{"compound": "Hf₂TaSnS₈", "space_group": "P3m1, trigonal", "system": "Sb substitutional on Hf (site 2 of 2), substitution level 1/8", "method": "rVV10", "ΔE_sub [eV]": 4.71}